Relaxed structures from a DFT study of these cases:
- P on Si's site with added H near the interface of SiO2 on Si(001)
- P on Si's site near the interface of SiO2 on Si(001)

They can include metastable forms and reference structures, such as a clean host or a free molecule. Learned potentials proposed many of the starting structures, and made any amorphous part.

A periodic cell (H6O86PSi165, charge -1), relaxed in r2SCAN:
258
Lattice="12.1738 0 0 0 12.1738 0 -0.3008 0.1299 29.8115" pbc="T T T"
O 5.973 6.079 0.094
Si 9.359 11.254 0.116
O 3.808 1.392 0.2
Si 2.455 8.953 0.406
Si 2.259 0.927 0.544
O 10.414 10.091 0.481
Si 4.486 5.562 0.641
Si 11.727 7.683 0.629
Si 7.114 10.575 0.633
Si 5.285 1.925 0.696
Si 11.906 3.908 0.731
Si 7.459 6.623 0.678
Si 9.555 3.29 0.887
O 9.888 0.317 1.001
Si 2.317 10.985 1.684
Si 3.515 7.348 1.824
Si 6.108 0.086 1.929
Si 7.202 8.598 1.935
Si 10.907 9.433 1.928
Si 1.117 2.439 1.952
Si 8.413 4.97 2.037
Si 12.101 5.871 1.974
Si 4.82 3.742 2.066
Si 9.66 1.404 2.212
Si 4.166 11.565 3.149
Si 5.322 8.015 3.238
Si 0.509 10.418 3.169
Si 2.92 3.144 3.312
Si 1.758 6.646 3.252
Si 9.038 9.101 3.337
Si 7.806 0.695 3.429
Si 11.578 1.791 3.448
Si 6.639 4.293 3.409
Si 10.25 5.559 3.383
Si 1.118 8.545 4.55
Si 3.541 1.227 4.568
Si 5.992 6.188 4.643
Si 4.75 9.808 4.631
Si 10.879 3.685 4.694
Si 2.366 4.924 4.716
Si 8.441 10.975 4.678
Si 12.123 12.118 4.725
Si 7.202 2.488 4.783
Si 9.647 7.346 4.761
Si 1.771 0.617 6.028
Si 5.335 1.835 6.022
Si 0.527 4.312 6.048
Si 4.198 5.536 6.037
Si 11.509 7.968 6.035
Si 2.927 9.16 5.976
Si 6.592 10.368 6.017
Si 9.06 3.079 6.073
Si 7.801 6.737 6.066
Si 10.267 11.57 6.064
Si 9.662 1.251 7.41
Si 1.151 2.476 7.375
Si 4.776 3.682 7.37
Si 8.417 4.896 7.41
Si -0.074 6.126 7.402
Si 3.565 7.358 7.376
Si 7.203 8.559 7.412
Si 10.878 9.76 7.427
Si 2.359 10.973 7.38
Si 5.988 12.198 7.38
Si 7.824 0.628 8.739
Si 2.964 3.085 8.741
Si 10.248 5.512 8.746
Si 1.747 6.741 8.747
Si 4.175 11.578 8.75
Si 11.503 1.873 8.754
Si 6.594 4.27 8.754
Si 5.384 7.936 8.77
Si 9.047 9.126 8.774
Si 0.528 10.416 8.759
Si -0.065 0.072 10.142
Si 3.581 1.257 10.101
Si 7.254 2.463 10.102
P 10.901 3.701 10.12
Si 2.353 4.905 10.1
Si 5.972 6.084 10.139
Si 1.121 8.565 10.103
Si 4.786 9.767 10.119
Si 8.443 10.985 10.111
Si 9.632 7.29 10.154
Si 1.768 0.664 11.495
Si 5.419 1.851 11.457
Si 9.078 3.114 11.466
Si 0.567 4.257 11.483
Si 4.146 5.488 11.529
Si 7.801 6.674 11.516
Si 11.477 7.927 11.461
Si 2.954 9.137 11.453
Si 6.613 10.396 11.468
Si 10.268 11.618 11.462
Si 9.713 1.301 12.817
Si -0.045 6.098 12.808
Si 7.188 8.549 12.797
Si 10.838 9.764 12.778
Si 2.346 10.96 12.783
Si 6.011 12.225 12.833
Si 1.196 2.476 12.903
Si 4.81 3.637 12.854
Si 8.459 4.877 12.923
Si 3.535 7.344 12.861
Si 8.992 9.197 14.13
Si 0.508 10.321 14.101
Si 4.158 11.552 14.146
Si 7.847 0.759 14.159
Si 11.514 1.897 14.231
Si 10.36 5.513 14.207
Si 5.378 7.974 14.18
Si 3.063 3.008 14.303
Si 6.586 4.216 14.281
Si 1.741 6.68 14.251
Si 8.385 11.073 15.439
Si -0.087 12.147 15.434
Si 5.992 6.156 15.498
Si 9.725 7.407 15.455
Si 3.604 1.101 15.644
Si 10.936 3.709 15.648
Si 2.515 4.888 15.613
Si 1.057 8.536 15.564
Si 4.785 9.781 15.567
Si 7.167 2.389 15.756
Si 7.952 6.582 16.668
Si 10.289 11.438 16.733
Si 1.788 0.096 16.82
Si 2.837 9.35 16.827
Si 6.456 10.928 16.786
Si 8.904 3.551 16.896
Si 0.695 4.317 16.935
Si 11.261 8.468 16.899
Si 5.558 1.043 17.007
Si 4.32 5.569 17.025
O 8.306 5.06 17.164
O 10.744 9.962 17.286
O 2.327 10.814 17.349
O 0.413 5.775 17.612
H 4.813 4.357 17.75
H 10.038 0.152 17.901
O 7.849 7.605 17.939
O 1.272 0.76 18.22
O 1.049 3.353 18.212
O 3.07 8.421 18.177
O 6.916 10.155 18.181
O 9.253 3.098 18.439
O 11.363 7.846 18.411
Si 4.15 7.301 18.658
Si 11.724 6.345 18.848
Si 7.036 8.673 18.825
O 10.382 5.474 19.006
O 5.538 8.087 18.982
Si 1.593 2.092 19.057
Si 4.621 1.352 19.201
O 3.204 2.188 19.255
Si 9.681 4.15 19.602
O 4.351 12.025 19.811
O 3.719 6.718 20.141
O 5.626 2.148 20.201
O 0.434 6.325 20.183
O 7.836 8.811 20.222
O 8.407 4.635 20.444
O 0.797 1.98 20.467
O 10.771 3.424 20.515
H 2.146 11.014 20.575
O 6.072 5.72 20.8
Si 3.474 11.395 21.046
O 10.596 0.877 21.145
O 8.006 1.476 21.077
H 2.414 7.958 21.101
O 8.723 11.148 21.128
Si 11.546 2.201 21.195
Si 4.708 6.359 21.394
Si 6.557 2.035 21.516
Si 7.274 4.927 21.531
Si 8.125 9.702 21.539
Si 9.114 0.445 21.65
Si 0.546 6.935 21.669
O 4.212 10.099 21.678
O 1.734 8.022 21.781
O 6.736 3.521 22.134
O 11.329 7.653 22.056
O 3.353 0.352 22.203
O 5.075 7.703 22.203
O 4.004 5.246 22.328
O 6.727 9.833 22.328
O 9.2 9.037 22.526
O 5.869 1.076 22.639
O 0.772 5.665 22.647
Si 5.239 9.264 22.59
O 11.781 2.648 22.734
O 7.782 5.849 22.765
Si 4.341 1.137 23.207
O 3.903 2.686 23.168
O 9.968 4.57 23.206
Si 10.399 8.237 23.226
O 9.024 0.535 23.266
Si 3.876 4.232 23.584
Si 10.998 3.509 23.86
Si 8.956 5.653 23.863
O 9.749 7.036 24.107
Si 1.073 5.302 24.183
O 11.293 9.152 24.226
O 4.976 9.434 24.189
O 2.453 4.494 24.29
O 11.296 0.237 24.457
Si 9.845 0.931 24.592
O 4.247 0.453 24.68
O -0.096 4.323 24.748
O 5.043 4.511 24.679
O 10.091 2.52 24.755
O 1.14 6.667 25.028
O 1.697 11.993 24.959
O 4.799 7.053 25.12
O 8.381 5.115 25.264
Si 5.43 8.507 25.445
O 7.057 8.494 25.59
Si 0.22 12.161 25.604
Si 11.177 9.381 25.836
Si 3.087 12.277 25.757
O 9.062 0.436 25.891
Si 4.939 5.624 25.855
O 9.582 9.427 26.089
O -0.247 10.755 26.3
Si 1.116 7.378 26.478
O 2.259 8.524 26.495
O 0.314 1.323 26.557
O 11.861 8.137 26.634
Si 8.066 9.262 26.612
O 2.908 1.396 26.725
Si 7.741 5.076 26.743
O 6.274 5.754 26.745
O 3.313 11.004 26.721
O 3.665 5.26 26.757
O 7.447 10.75 26.803
O 4.816 8.971 26.874
O 7.44 3.553 27.173
Si 8.271 12.091 27.181
Si 3.321 9.479 27.255
Si 1.557 1.93 27.457
O 1.751 3.551 27.606
O 1.377 6.208 27.587
O 7.262 1.036 27.741
Si 2.473 5.01 27.811
O 8.725 5.874 27.756
O 8.158 8.466 28.01
Si 7.272 2.515 28.395
O 9.315 11.722 28.356
Si 8.731 7.152 28.793
O 3.014 9.385 28.84
O 1.267 1.211 28.879
H -0.167 4.271 29.131
O 5.877 2.606 29.227
H 6.036 10.495 29.193
O 8.549 2.801 29.334
O 3.161 5.162 29.268
O 10.264 7.432 29.308
O 0.661 8.463 29.794

A periodic cell (H6O86PSi165, net moment 1 μB), relaxed in r2SCAN:
258
Lattice="12.1738 0 0 0 12.1738 0 -0.3008 0.1299 29.8115" pbc="T T T"
O 5.977 6.077 0.103
Si 9.363 11.253 0.113
O 3.814 1.388 0.212
Si 2.463 8.953 0.404
Si 2.263 0.925 0.541
O 10.418 10.09 0.482
Si 4.488 5.558 0.638
Si 11.731 7.681 0.63
Si 7.117 10.571 0.632
Si 5.292 1.924 0.699
Si 11.91 3.91 0.73
Si 7.465 6.622 0.674
Si 9.561 3.288 0.889
O 9.886 0.309 1.011
Si 2.322 10.984 1.685
Si 3.521 7.345 1.825
Si 6.114 0.083 1.929
Si 1.119 2.437 1.95
Si 7.208 8.595 1.936
Si 10.91 9.432 1.927
Si 8.417 4.969 2.035
Si 12.105 5.871 1.978
Si 4.824 3.74 2.068
Si 9.663 1.4 2.216
Si 5.328 8.012 3.242
Si 0.515 10.416 3.17
Si 4.171 11.564 3.15
Si 2.922 3.143 3.313
Si 1.765 6.644 3.255
Si 9.043 9.1 3.338
Si 7.808 0.692 3.433
Si 11.583 1.787 3.448
Si 6.645 4.29 3.409
Si 10.252 5.559 3.384
Si 3.542 1.226 4.568
Si 5.997 6.183 4.645
Si 1.123 8.544 4.55
Si 4.753 9.807 4.631
Si 10.88 3.683 4.692
Si 2.369 4.923 4.718
Si 8.445 10.972 4.679
Si -0.048 12.115 4.725
Si 7.203 2.486 4.784
Si 9.652 7.345 4.761
Si 1.772 0.615 6.028
Si 5.335 1.835 6.021
Si 0.527 4.311 6.044
Si 4.202 5.534 6.038
Si 11.514 7.968 6.034
Si 2.93 9.16 5.975
Si 6.596 10.368 6.016
Si 9.063 3.076 6.072
Si 7.808 6.737 6.067
Si 10.27 11.568 6.061
Si 9.662 1.247 7.41
Si 1.149 2.475 7.375
Si 4.777 3.68 7.374
Si 8.422 4.892 7.415
Si -0.069 6.125 7.403
Si 3.568 7.359 7.377
Si 7.205 8.559 7.414
Si 10.88 9.759 7.426
Si 2.36 10.972 7.383
Si 5.987 12.196 7.379
Si 7.823 0.627 8.737
Si 2.964 3.083 8.741
Si 1.751 6.741 8.749
Si 11.501 1.868 8.754
Si 6.595 4.272 8.757
Si 10.256 5.516 8.752
Si 5.386 7.939 8.771
Si 9.048 9.129 8.773
Si 0.528 10.413 8.758
Si 4.176 11.576 8.751
Si -0.068 0.068 10.141
Si 3.579 1.254 10.097
Si 7.25 2.461 10.1
P 10.9 3.697 10.116
Si 2.356 4.903 10.098
Si 5.971 6.087 10.137
Si 1.121 8.563 10.101
Si 4.786 9.767 10.12
Si 8.441 10.986 10.109
Si 9.632 7.293 10.156
Si 1.765 0.663 11.492
Si 5.414 1.851 11.455
Si 9.075 3.109 11.467
Si 0.565 4.266 11.479
Si 4.148 5.49 11.53
Si 7.8 6.678 11.515
Si 11.477 7.931 11.463
Si 2.951 9.139 11.451
Si 6.611 10.397 11.468
Si 10.264 11.619 11.462
Si 9.707 1.298 12.82
Si -0.049 6.101 12.809
Si 7.185 8.551 12.798
Si 10.834 9.766 12.779
Si 2.341 10.96 12.781
Si 6.005 12.225 12.833
Si 1.186 2.475 12.898
Si 4.809 3.638 12.854
Si 8.457 4.878 12.92
Si 3.531 7.347 12.86
Si 8.989 9.199 14.129
Si 0.505 10.323 14.099
Si 4.15 11.553 14.143
Si 7.839 0.761 14.157
Si 11.506 1.901 14.23
Si 10.356 5.514 14.204
Si 5.373 7.976 14.177
Si 3.055 3.012 14.295
Si 6.585 4.218 14.28
Si 1.738 6.682 14.25
Si 9.72 7.407 15.45
Si 8.378 11.075 15.437
Si -0.093 12.149 15.432
Si 5.985 6.159 15.495
Si 3.595 1.101 15.639
Si 2.51 4.888 15.611
Si 1.05 8.537 15.562
Si 4.779 9.782 15.563
Si 10.93 3.712 15.65
Si 7.159 2.392 15.756
Si 7.946 6.587 16.666
Si 10.283 11.44 16.733
Si 1.781 0.1 16.82
Si 2.832 9.348 16.826
Si 6.449 10.931 16.785
Si 8.896 3.553 16.901
Si 0.69 4.322 16.938
Si 11.255 8.465 16.899
Si 5.547 1.049 17.007
Si 4.315 5.569 17.024
O 8.297 5.062 17.149
O 10.736 9.96 17.271
O 2.319 10.814 17.335
O 0.413 5.782 17.607
H 4.804 4.347 17.731
H 10.035 0.154 17.9
O 7.848 7.617 17.928
O 1.27 0.763 18.218
O 1.044 3.351 18.205
O 3.065 8.417 18.17
O 6.908 10.161 18.176
O 9.242 3.1 18.439
O 11.355 7.845 18.408
Si 4.147 7.301 18.662
Si 11.721 6.344 18.849
Si 7.033 8.679 18.825
O 10.382 5.467 18.991
O 5.535 8.089 18.968
Si 1.59 2.094 19.06
Si 4.615 1.352 19.209
O 3.202 2.194 19.247
Si 9.679 4.15 19.606
O 4.34 12.025 19.806
O 3.72 6.716 20.139
O 5.627 2.146 20.198
O 0.431 6.325 20.182
O 7.833 8.816 20.218
O 8.407 4.643 20.443
O 0.796 1.982 20.467
O 10.773 3.422 20.509
H 2.141 11.014 20.579
O 6.072 5.724 20.799
Si 3.47 11.395 21.05
O 10.596 0.876 21.142
O 8.007 1.477 21.074
H 2.413 7.964 21.105
O 8.722 11.149 21.126
Si 11.544 2.2 21.198
Si 4.708 6.359 21.397
Si 6.559 2.035 21.516
Si 7.273 4.93 21.532
Si 8.126 9.704 21.54
Si 9.114 0.446 21.649
Si 0.545 6.934 21.671
O 4.212 10.102 21.678
O 1.728 8.025 21.779
O 6.735 3.522 22.13
O 11.324 7.644 22.056
O 3.353 0.357 22.202
O 5.07 7.705 22.202
O 4.004 5.246 22.33
O 6.726 9.831 22.328
O 9.202 9.036 22.521
O 5.869 1.075 22.636
O 0.777 5.663 22.646
Si 5.239 9.265 22.592
O 11.78 2.649 22.734
O 7.78 5.849 22.768
Si 4.343 1.137 23.208
O 3.906 2.687 23.168
O 9.969 4.573 23.205
Si 10.398 8.236 23.226
O 9.024 0.537 23.265
Si 3.878 4.232 23.587
Si 10.998 3.512 23.861
Si 8.956 5.654 23.864
O 9.745 7.039 24.11
Si 1.076 5.301 24.184
O 11.294 9.15 24.224
O 4.978 9.434 24.191
O 2.456 4.494 24.295
O 11.295 0.238 24.459
Si 9.844 0.934 24.592
O 4.249 0.452 24.679
O -0.094 4.323 24.748
O 5.045 4.512 24.681
O 10.09 2.522 24.756
O 1.143 6.666 25.028
O 1.697 11.996 24.958
O 4.803 7.053 25.125
O 8.385 5.112 25.266
Si 5.432 8.507 25.447
O 7.06 8.493 25.595
Si 0.221 12.16 25.604
Si 11.18 9.38 25.834
Si 3.088 12.278 25.756
O 9.059 0.44 25.891
Si 4.944 5.622 25.857
O 9.586 9.429 26.091
O -0.244 10.754 26.299
Si 1.118 7.377 26.478
O 2.26 8.524 26.5
O 0.315 1.321 26.561
O 11.863 8.136 26.636
Si 8.07 9.263 26.612
O 2.911 1.397 26.727
Si 7.745 5.075 26.742
O 6.278 5.75 26.749
O 3.311 11.007 26.724
O 3.672 5.257 26.764
O 7.45 10.749 26.812
O 4.818 8.974 26.876
O 7.449 3.552 27.179
Si 8.273 12.092 27.181
Si 3.323 9.481 27.253
Si 1.558 1.93 27.454
O 1.751 3.551 27.612
O 1.38 6.209 27.59
O 7.265 1.033 27.752
Si 2.475 5.009 27.811
O 8.73 5.871 27.759
O 8.166 8.468 28.014
Si 7.279 2.514 28.398
O 9.32 11.727 28.358
Si 8.737 7.152 28.788
O 3.019 9.387 28.842
O 1.272 1.212 28.881
H -0.161 4.276 29.132
O 5.887 2.609 29.238
H 6.031 10.485 29.199
O 8.556 2.797 29.342
O 3.16 5.16 29.273
O 10.267 7.426 29.317
O 0.668 8.461 29.808

A periodic cell (H6O86PSi165, charge +1), relaxed in r2SCAN:
258
Lattice="12.1738 0 0 0 12.1738 0 -0.3008 0.1299 29.8115" pbc="T T T"
O 0.976 8.329 0.007
O 5.98 6.075 0.109
Si 9.366 11.251 0.108
O 3.819 1.386 0.221
Si 2.472 8.953 0.401
Si 2.266 0.924 0.536
O 10.419 10.087 0.481
Si 4.49 5.554 0.635
Si 11.736 7.678 0.628
Si 7.12 10.568 0.629
Si 5.298 1.923 0.698
Si 11.915 3.911 0.728
Si 7.47 6.622 0.669
Si 9.567 3.284 0.888
O 9.887 0.3 1.02
Si 2.327 10.982 1.683
Si 3.528 7.342 1.825
Si 6.118 0.08 1.926
Si 1.121 2.436 1.946
Si 7.213 8.593 1.936
Si 10.912 9.431 1.923
Si 8.421 4.967 2.032
Si 12.11 5.869 1.981
Si 4.827 3.739 2.069
Si 9.666 1.396 2.216
Si 4.175 11.563 3.15
Si 5.336 8.009 3.244
Si 0.518 10.414 3.167
Si 2.923 3.142 3.312
Si 1.772 6.643 3.257
Si 9.047 9.1 3.337
Si 7.81 0.69 3.433
Si 11.587 1.784 3.446
Si 6.65 4.286 3.407
Si 10.254 5.558 3.382
Si 1.127 8.544 4.549
Si 3.542 1.225 4.567
Si 6.004 6.176 4.647
Si 4.756 9.805 4.629
Si 10.88 3.681 4.688
Si 2.373 4.92 4.718
Si 8.447 10.97 4.678
Si -0.046 12.112 4.722
Si 7.204 2.482 4.784
Si 9.657 7.343 4.759
Si 1.772 0.611 6.026
Si 5.333 1.833 6.02
Si 0.525 4.31 6.038
Si 4.207 5.532 6.039
Si 11.518 7.967 6.029
Si 2.932 9.16 5.972
Si 6.598 10.367 6.012
Si 9.067 3.072 6.069
Si 7.815 6.736 6.069
Si 10.272 11.563 6.057
Si 9.659 1.242 7.407
Si 1.147 2.475 7.375
Si 4.778 3.677 7.376
Si 8.427 4.885 7.42
Si -0.061 6.124 7.4
Si 3.571 7.359 7.376
Si 7.205 8.557 7.413
Si 10.881 9.757 7.423
Si 2.361 10.97 7.383
Si 5.984 12.192 7.377
Si 7.822 0.621 8.735
Si 2.965 3.079 8.742
Si 1.755 6.745 8.749
Si 11.494 1.867 8.754
Si 6.593 4.272 8.761
Si 10.271 5.512 8.761
Si 5.386 7.94 8.77
Si 9.047 9.129 8.77
Si 0.528 10.411 8.755
Si 4.175 11.573 8.751
Si -0.071 0.065 10.141
Si 3.577 1.25 10.094
Si 7.244 2.455 10.099
P 10.895 3.692 10.113
Si 2.36 4.903 10.096
Si 5.969 6.089 10.134
Si 1.119 8.565 10.099
Si 4.785 9.766 10.121
Si 8.438 10.982 10.107
Si 9.632 7.294 10.159
Si 2.948 9.14 11.449
Si 1.763 0.66 11.489
Si 5.407 1.85 11.456
Si 9.072 3.101 11.469
Si 0.558 4.279 11.472
Si 4.151 5.491 11.531
Si 7.795 6.68 11.515
Si 11.477 7.935 11.463
Si 6.609 10.395 11.468
Si 10.259 11.619 11.462
Si 9.701 1.293 12.825
Si -0.055 6.107 12.812
Si 7.183 8.552 12.8
Si 10.831 9.768 12.783
Si 2.335 10.959 12.78
Si 5.998 12.223 12.834
Si 1.175 2.472 12.893
Si 4.806 3.638 12.855
Si 8.455 4.878 12.919
Si 3.527 7.349 12.861
Si 8.986 9.2 14.13
Si 0.501 10.325 14.101
Si 4.143 11.553 14.141
Si 7.829 0.762 14.159
Si 11.497 1.904 14.232
Si 10.352 5.513 14.205
Si 5.369 7.978 14.176
Si 3.046 3.016 14.289
Si 6.583 4.22 14.281
Si 1.735 6.685 14.251
Si 9.717 7.407 15.449
Si 8.372 11.078 15.437
Si -0.1 12.152 15.432
Si 5.982 6.163 15.495
Si 3.586 1.101 15.634
Si 2.507 4.889 15.612
Si 1.046 8.538 15.562
Si 4.775 9.783 15.561
Si 10.924 3.715 15.654
Si 7.153 2.394 15.759
Si 7.943 6.593 16.667
Si 10.277 11.442 16.735
Si 1.774 0.103 16.822
Si 2.829 9.346 16.826
Si 6.442 10.935 16.784
Si 8.89 3.554 16.907
Si 0.687 4.326 16.944
Si 11.251 8.462 16.902
Si 5.536 1.055 17.008
Si 4.312 5.569 17.025
O 8.29 5.064 17.138
O 10.731 9.959 17.26
O 2.314 10.814 17.323
O 0.412 5.788 17.604
H 4.799 4.336 17.714
H 10.031 0.155 17.903
O 7.847 7.628 17.921
O 1.267 0.765 18.217
O 1.04 3.349 18.201
O 3.061 8.412 18.163
O 6.902 10.166 18.171
O 9.235 3.102 18.44
O 11.349 7.844 18.407
Si 4.146 7.301 18.666
Si 7.031 8.685 18.826
Si 11.719 6.344 18.853
O 10.382 5.462 18.98
O 5.533 8.092 18.956
Si 1.587 2.096 19.064
Si 4.61 1.354 19.217
O 3.2 2.199 19.24
Si 9.678 4.151 19.61
O 4.331 12.025 19.8
O 3.72 6.717 20.139
O 5.629 2.145 20.196
O 0.43 6.326 20.182
O 7.831 8.823 20.215
O 8.407 4.651 20.441
O 0.795 1.984 20.468
O 10.774 3.422 20.506
H 2.139 11.011 20.584
O 6.072 5.728 20.798
O 10.596 0.877 21.141
O 8.009 1.482 21.072
H 2.415 7.965 21.106
O 8.717 11.154 21.125
Si 3.468 11.394 21.054
Si 11.542 2.2 21.202
Si 4.708 6.359 21.401
Si 6.561 2.037 21.517
Si 7.273 4.934 21.533
Si 8.126 9.707 21.542
Si 9.113 0.448 21.65
Si 0.547 6.934 21.674
O 4.217 10.104 21.678
O 1.728 8.029 21.777
O 6.734 3.525 22.127
O 11.326 7.643 22.057
O 3.354 0.361 22.199
O 5.066 7.707 22.202
O 4.004 5.245 22.331
O 6.729 9.827 22.332
O 9.207 9.038 22.516
O 5.87 1.076 22.634
O 0.785 5.664 22.645
Si 5.24 9.266 22.596
O 11.778 2.651 22.735
O 7.779 5.852 22.768
Si 4.344 1.139 23.208
O 3.908 2.688 23.169
O 9.969 4.575 23.203
Si 10.4 8.237 23.226
O 9.023 0.541 23.265
Si 3.879 4.232 23.589
Si 10.997 3.515 23.863
Si 8.957 5.656 23.863
O 9.744 7.042 24.11
Si 1.078 5.302 24.184
O 11.297 9.15 24.225
O 4.979 9.434 24.194
O 2.458 4.494 24.3
O 11.293 0.239 24.462
Si 9.843 0.938 24.592
O 4.25 0.452 24.679
O -0.094 4.327 24.748
O 5.048 4.512 24.683
O 10.09 2.525 24.758
O 1.146 6.667 25.03
O 1.698 11.999 24.959
O 4.805 7.053 25.132
O 8.386 5.114 25.265
Si 5.434 8.507 25.45
O 7.062 8.492 25.599
Si 0.221 12.161 25.603
Si 11.183 9.381 25.834
Si 3.088 12.279 25.755
O 9.055 0.445 25.891
Si 4.947 5.621 25.86
O 9.588 9.431 26.093
O -0.241 10.754 26.301
Si 1.119 7.378 26.478
O 2.261 8.525 26.506
O 0.314 1.321 26.563
O 11.864 8.137 26.639
Si 8.073 9.263 26.612
O 2.913 1.399 26.727
Si 7.748 5.073 26.74
O 3.311 11.01 26.728
O 3.677 5.255 26.771
O 6.28 5.746 26.755
O 7.452 10.747 26.819
O 4.821 8.976 26.879
O 7.458 3.55 27.182
Si 8.273 12.093 27.179
Si 3.326 9.483 27.251
Si 1.559 1.931 27.45
O 1.749 3.551 27.618
O 1.383 6.211 27.594
O 7.264 1.03 27.762
Si 2.475 5.009 27.809
O 8.733 5.868 27.761
O 8.173 8.469 28.018
Si 7.284 2.513 28.398
O 9.323 11.731 28.359
Si 8.743 7.151 28.782
O 3.026 9.389 28.846
O 1.275 1.214 28.882
H -0.155 4.28 29.132
O 5.895 2.614 29.245
H 6.025 10.476 29.203
O 8.561 2.791 29.347
O 3.158 5.157 29.278
O 10.271 7.42 29.323
